Formula & Case & Functional & Remark & Result \\
\hline
vacuum-separated HfO$_{2}$ (001) slab containing 6 cation planes and constructed from the antipolar orthorhombic structure (space group Pbca) & Miller indices referred to the 10.0 × 5.2 × 5.0 Å cell, unpassivated, 1 La_Hf + 1 H_i per 52 Å² surface cell, dopants in the outermost cation layer & LDA on r2SCAN+rVV10 geometries & not checked against measurements & dopant solution energy (H$_{2}$O and hexagonal La$_{2}$O$_{3}$ consumed, monoclinic HfO$_{2}$ formed) -2.381 eV per La; doping-induced shift of the dopant-side vacuum level relative to the far-side vacuum level -1.32 eV \\
unsupported (001) nanosheet comprising 6 cationic layers of orthorhombic Pca21-ZrO$_{2}$ & P ∥ c, 1×2 lateral cell, 2 OH⁻ on the positive end and 2 H⁺ on the negative end, 1 Zr replaced by La with 1 H_i per 53 Å² cell, dopants in cation layer 1 counted from the positive face & PBEsol on r2SCAN+rVV10 geometries & not checked against measurements & dopant solution energy (H$_{2}$O and hexagonal La$_{2}$O$_{3}$ consumed, monoclinic ZrO$_{2}$ formed) -1.571 eV per La \\